Computed values

Formula	System	Theory	Remark	Result
methylated amorphous SiO₂ with 2.8 Si-CH₃/nm² and 1.4 OH/nm² (model of SiOCH)	reaction OH* + HCOOH → O2CH* + H2O, A = 1.45 nm², P = 10 Pa	transition-state theory on rev-vdW-DF2//r2SCAN+rVV10	this method missed its lab check on sticking probabilities; one patch of a glass that a learned potential made; the saddle covers only part of the step; the slab may have a lower form	log10(r_net / s⁻¹) per site at 150 °C, competing reactions neglected -3.7; log10(r_net / s⁻¹) per site at 250 °C, competing reactions neglected -3.2; log10(r_net / s⁻¹) per site at 350 °C, competing reactions neglected -2.8; log10(r_net / s⁻¹) per site at 450 °C, competing reactions neglected -2.5
non-crystalline Si₃N₄ with 4.3 surface NH₂ and 4.3 surface NH per square nanometer	reaction [C6H4N3]* + HfCl4 → Cl* + [C6H4N3]HfCl3 at a full inhibitor layer of benzotriazole (bound by benzotriazole + NH2* → C6H4N3* + NH3; 3.4 per nm²), less one molecule per cell,, A = 1.16 nm², P = 10 Pa	transition-state theory on optB88-vdW//r2SCAN+rVV10	not checked against measurements; an unconfirmed saddle; its edge-sharing tetrahedra may be unusually reactive; one patch of a glass that a learned potential made; the slab has a lower form; with estimated vibrations	log10(r_net / s⁻¹) per site at 150 °C, competing reactions neglected -0.7; log10(r_net / s⁻¹) per site at 250 °C, competing reactions neglected 2.1; log10(r_net / s⁻¹) per site at 350 °C, competing reactions neglected 2.5